DFT results

At the optB88-vdW//rev-vdW-DF2 level, the reaction Rh(cod)(Cp)* → Rh(cyclo[CCH2CH2CHCHCH2CH2CH])(Cp)* + H* on Rh(211) precovered with 7.9 O per nm² (1.78 nm² cell, cod: 1,5-cyclooctadiene) (remark: the same calculation in rev-vdW-DF2 missed its lab check on clean surfaces' barriers; the surface itself rearranges; the layer rearranges into a higher form than its reference, and a lower one may exist; an adsorbate's ring lies on the surface, and has nearly left its metal; the barrier may be too high, as the path starts above the reactants' lowest state) shows a reaction barrier measured from the adsorbed reactant of 0.93 eV.